Calculated properties

An O atom (bonded to 3 In; 3.03 Å from the defect) at an O vacancy holding one H (charge -1; as H on metal; the missing O was bonded to 2 In, 1 Ga and 1 Zn; nearest metals Ga at 2.1 Å, In at 2.1 Å, Zn at 2.4 Å, In at 2.5 Å and In at 3.6 Å) in a-In–Ga–Zn–O with cation ratio In:Ga:Zn = 3:2:1 was studied in DFT (r2SCAN) (remark: not checked against measurements; a learned potential made the glass; metals trap two of the electrons, and in HSE06 such forms are almost never as stable as charge +1; includes a lasting rearrangement of the glass; without the cell's charged background, about 0.2 eV higher per unit of positive charge; with the core hole its sign may differ), where its O 1s binding energy shift in the initial-state approximation, relative to the O mean in the pristine film equals -0.62 eV and its change in the atom's initial-state O 1s binding energy on introducing the defect equals -0.33 eV.
Within DFT (r2SCAN), an O atom (neighbours Zn at 1.95 Å (which has 4 O), Zn at 1.96 Å (5 O), In at 2.21 Å (6 O), In at 2.28 Å (6 O)) in low-density a-InGaZnO4 (ρ = 5.53 g/cm³) (defect-free, quenched sample 8) (remark: not checked against measurements; a learned potential made the glass) is found to have an O 1s binding energy shift in the initial-state approximation, relative to the O mean in the pristine film of -0.59 eV.
An O atom (bonded to 3 Ga; 3.33 Å from the defect) at an O vacancy holding two H (charge +2; as one H on metal and a hydroxyl; the missing O was bonded to 3 Ga; nearest metals Ga at 2.0 Å, Ga at 2.2 Å, Ga at 2.6 Å, Ga at 3.2 Å and Ga at 3.4 Å) in amorphous In-Ga oxide (In:Ga = 1:5) was studied in DFT (r2SCAN) (remark: not checked against measurements; a learned potential made the glass; without the cell's charged background, about 0.2 eV higher per unit of positive charge; with the core hole its sign may differ), where its O 1s binding energy shift in the initial-state approximation, relative to the O mean in the pristine film equals -0.07 eV and its change in the atom's initial-state O 1s binding energy on introducing the defect equals -0.40 eV.
An O atom (neighbours Ga at 1.90 Å (which has 5 O), Zn at 1.91 Å (4 O), Zn at 2.01 Å (5 O), Zn at 2.22 Å (4 O)) in a-In–Ga–Zn–O with cation ratio In:Ga:Zn = 1:3:6 (defect-free, quenched sample 4) was studied in DFT (r2SCAN) (remark: not checked against measurements; a learned potential made the glass), where its O 1s binding energy shift in the initial-state approximation, relative to the O mean in the pristine film equals 0.15 eV.
An O atom (bonded to 2 In, 1 Ga and 1 Zn; 3.89 Å from the defect) at interstitial H (charge +1; as a hydroxyl; nearest metals Zn at 2.5 Å, Zn at 2.6 Å, In at 2.7 Å, In at 3.0 Å and Zn at 3.3 Å) in a-In–Ga–Zn–O with cation ratio In:Ga:Zn = 5:1:6 was studied in DFT (r2SCAN) (remark: not checked against measurements; a learned potential made the glass; without the cell's charged background, about 0.2 eV higher per unit of positive charge; with the core hole its sign may differ), where its O 1s binding energy shift in the initial-state approximation, relative to the O mean in the pristine film equals 0.85 eV and its change in the atom's initial-state O 1s binding energy on introducing the defect equals 0.21 eV.
Within DFT (r2SCAN), an O atom (bonded to 2 In and 1 Ga; 2.75 Å from the defect) at interstitial H (charge -1; as a hydroxyl; nearest metals Ga at 2.4 Å, In at 2.4 Å, Zn at 2.6 Å, In at 2.8 Å and In at 3.1 Å) in a-In–Ga–Zn–O with cation ratio In:Ga:Zn = 10:1:1 (remark: not checked against measurements; a learned potential made the glass; metals trap two of the electrons, and in HSE06 such forms are almost never as stable as charge +1; includes a lasting rearrangement of the glass; without the cell's charged background, about 0.2 eV higher per unit of positive charge; with the core hole its sign may differ) is found to have an O 1s binding energy shift in the initial-state approximation, relative to the O mean in the pristine film of -0.32 eV and a change in the atom's initial-state O 1s binding energy on introducing the defect of -0.31 eV.
An O atom (bonded to 2 In and 2 Zn; 2.65 Å from the defect) at interstitial H (charge +1; as a hydroxyl; nearest metals Zn at 2.3 Å, In at 2.6 Å, In at 2.7 Å, In at 2.8 Å and In at 2.9 Å) in amorphous In-Ga-Zn oxide (In:Ga:Zn = 5:1:3) was studied in DFT (r2SCAN) (remark: not checked against measurements; a learned potential made the glass; without the cell's charged background, about 0.2 eV higher per unit of positive charge; with the core hole its sign may differ), where its O 1s binding energy shift in the initial-state approximation, relative to the O mean in the pristine film equals -0.50 eV and its change in the atom's initial-state O 1s binding energy on introducing the defect equals 0.20 eV.
An O atom (bonded to 1 In and 3 Zn; 2.58 Å from the defect) at interstitial H (charge -1; as H on metal; nearest metals Zn at 1.5 Å, Zn at 1.9 Å, Zn at 2.3 Å, In at 2.7 Å and Zn at 3.3 Å) in a-In–Ga–Zn–O with cation ratio In:Ga:Zn = 2:1:2 was studied in DFT (r2SCAN) (remark: not checked against measurements; a learned potential made the glass; usually not the lowest form at this charge; includes a lasting rearrangement of the glass; without the cell's charged background, about 0.2 eV higher per unit of positive charge; with the core hole its sign may differ), where its O 1s binding energy shift in the initial-state approximation, relative to the O mean in the pristine film equals -0.48 eV and its change in the atom's initial-state O 1s binding energy on introducing the defect equals -0.39 eV.
An O atom (bonded to 1 In and 2 Ga; 3.27 Å from the defect) at an O vacancy (charge 0; the missing O was bonded to 1 In, 1 Ga and 1 Zn; nearest metals Ga at 1.5 Å, Zn at 1.6 Å, In at 2.1 Å, In at 3.2 Å and In at 3.4 Å) in amorphous In-Ga-Zn oxide (In:Ga:Zn = 4:2:3) was studied in DFT (r2SCAN) (remark: not checked against measurements; a learned potential made the glass; with the core hole its sign may differ), where its O 1s binding energy shift in the initial-state approximation, relative to the O mean in the pristine film equals -0.10 eV and its change in the atom's initial-state O 1s binding energy on introducing the defect equals -0.20 eV.
Within DFT (r2SCAN), an O atom (bonded to 3 Ga; 3.26 Å from the defect) at interstitial H (charge +1; as a hydroxyl; nearest metals Ga at 2.4 Å, Ga at 2.4 Å, Ga at 2.7 Å, Ga at 2.7 Å and Ga at 2.7 Å) in amorphous-phase Ga2O3 (remark: not checked against measurements; a learned potential made the glass; without the cell's charged background, about 0.2 eV higher per unit of positive charge; with the core hole its sign may differ) is found to have an O 1s binding energy shift in the initial-state approximation, relative to the O mean in the pristine film of 0.87 eV and a change in the atom's initial-state O 1s binding energy on introducing the defect of -0.03 eV.
An O atom (bonded to 2 In, 1 Ga and 1 Zn; 3.09 Å from the defect) at an O vacancy holding two H (charge 0; as two H on metals; the missing O was bonded to 2 In and 2 Zn; nearest metals Zn at 2.1 Å, Zn at 2.2 Å, In at 2.2 Å, In at 2.5 Å and Zn at 3.5 Å) in a-In–Ga–Zn–O with cation ratio In:Ga:Zn = 1:1:2 was studied in DFT (r2SCAN) (remark: not checked against measurements; a learned potential made the glass; with the core hole its sign may differ), where its O 1s binding energy shift in the initial-state approximation, relative to the O mean in the pristine film equals 0.58 eV and its change in the atom's initial-state O 1s binding energy on introducing the defect equals 0.04 eV.
An O atom (bonded to 1 In, 1 Ga and 1 Zn; to 2 In, 1 Ga and 1 Zn without the defect; 3.75 Å from the defect) at an O vacancy (charge 0; the missing O was bonded to 1 In and 2 Ga; nearest metals In at 1.6 Å, Ga at 1.7 Å, Ga at 2.9 Å, In at 3.1 Å and Zn at 3.4 Å) in a-In–Ga–Zn–O with cation ratio In:Ga:Zn = 1:2:1 was studied in DFT (r2SCAN) (remark: not checked against measurements; a learned potential made the glass; includes a lasting rearrangement of the glass; with the core hole its sign may differ), where its O 1s binding energy shift in the initial-state approximation, relative to the O mean in the pristine film equals -0.16 eV and its change in the atom's initial-state O 1s binding energy on introducing the defect equals -0.15 eV.
Within DFT (r2SCAN), an O atom (bonded to 3 In and 1 Ga; 2.79 Å from the defect) at interstitial H (charge -1; as H on metal; nearest metals In at 1.8 Å, In at 1.9 Å, Ga at 2.8 Å, Ga at 3.0 Å and Ga at 3.7 Å) in amorphous In-Ga oxide (In:Ga = 3:1) (remark: not checked against measurements; a learned potential made the glass; usually not the lowest form at this charge; without the cell's charged background, about 0.2 eV higher per unit of positive charge; with the core hole its sign may differ) is found to have an O 1s binding energy shift in the initial-state approximation, relative to the O mean in the pristine film of -0.25 eV and a change in the atom's initial-state O 1s binding energy on introducing the defect of 0.04 eV.
Within DFT (r2SCAN), an O atom (bonded to 1 Ga and 3 Zn; 2.88 Å from the defect) at an O vacancy holding one H (charge -1; as H on metal; the missing O was bonded to 2 Ga and 2 Zn; nearest metals Ga at 1.5 Å, Ga at 1.6 Å, Zn at 1.9 Å, Zn at 2.4 Å and Zn at 2.9 Å) in amorphous Ga-Zn-O with Ga:Zn = 1:1 (remark: not checked against measurements; a learned potential made the glass; metals trap two of the electrons, and in HSE06 such forms are almost never as stable as charge +1; without the cell's charged background, about 0.2 eV higher per unit of positive charge; with the core hole its sign may differ) is found to have an O 1s binding energy shift in the initial-state approximation, relative to the O mean in the pristine film of 0.42 eV and a change in the atom's initial-state O 1s binding energy on introducing the defect of -0.38 eV.
Within DFT (r2SCAN), an O atom (bonded to 2 In, 1 Ga and 1 Zn; 2.51 Å from the defect) at interstitial H (charge -1; as H on metal; nearest metals In at 1.9 Å, In at 2.0 Å, Ga at 2.8 Å, Ga at 3.0 Å and In at 3.3 Å) in amorphous In-Ga-Zn oxide (In:Ga:Zn = 2:2:1) (remark: not checked against measurements; a learned potential made the glass; usually not the lowest form at this charge; without the cell's charged background, about 0.2 eV higher per unit of positive charge; with the core hole its sign may differ) is found to have an O 1s binding energy shift in the initial-state approximation, relative to the O mean in the pristine film of -0.35 eV and a change in the atom's initial-state O 1s binding energy on introducing the defect of -0.12 eV.
The model's only O atom bonded to two Si and one Hf in the amorphous SiO2 on the channel's lower face in a stack of HfO2/SiO2 on Si(001) (model 2) was studied in PBEsol on HSE06 geometries (remark: atoms' shifts narrowly missed their lab check; one small model of the interface; includes this model's interface dipole), where its initial-state O 1s binding-energy shift (relative to the mean line inside the amorphous SiO2 on the channel's upper face) equals 0.79 eV.